Computed values

compound & space group & system & functional & remark & calculated band gap [eV] \\
\hline
MgZn$_{2}$Se$_{3}$ & P6$_{3}$mc & - & ωB97X & - & 7.1 \\
Ti2WGe2Si4 & C222 & - & r2SCAN meta-GGA & - & 0.0 \\
Rb$_{5}$NaSOTe & P4mm & - & evGW0@r²SCAN & - & 2.5 \\
KHg$_{2}$AlS$_{4}$ & I222 & at 0.5 GPa & r2SCAN meta-GGA & - & 1.9 \\
BaHgS2 & R-3m & - & HSE06 hybrid DFT & - & 3.4 \\
GeBiTe$_{3}$ & R$\bar{3}$ & on the lattice of GeSbTe3 & rVV10 & doubtful: the gap is so narrow that the bands may be crossed or inverted & 0.0 \\
SrNiAuAg & R3m & - & HSE06 hybrid DFT & - & 0.0 \\
Be$_{2}$PAt & I$\bar{4}$2d & - & HSE06 hybrid DFT & - & 2.1 \\